First-principles data

With r2SCAN on HSE06 geometries, we obtain for the Mg-Zn pair (Mg_Ga–Zn_Ga) in wurtzite gallium mononitride (charge -1, spin 1/2, about C1 symmetry, nucleus: Ga with 4 N at 1.94 to 1.96 Å, 4.86 Å from the atom with the most spin) a ⁶⁹Ga quadrupole coupling constant of -4.05 MHz and an atomic spin population (Voronoi partitioning) of 0.004 electrons.